Simulation summary

MACE-MPA-0 (machine-learned potential) run on ordered ZrTe1.5Se0.5, 2D sheet finished: mixing enthalpy ΔH_mix with respect to ZrSe2 and ZrTe2 in the same 2D structure = -2.978 meV/atom
PW91 run on Zr2TeSe3, sheet (remark: doubtful: it includes the strain energy of another functional's geometry) finished: mixing enthalpy ΔH_mix with respect to ZrSe2 and ZrTe2 in the same 2D structure = 1.461 meV/atom